First-principles data

PBE predicts that neutral H in an interstitial position in Pt₃NiGeSi₃ [Pm, #6] (32 atoms per supercell) has a density of states within about 0.4 eV of the Fermi level of 0.296 states/eV per atom.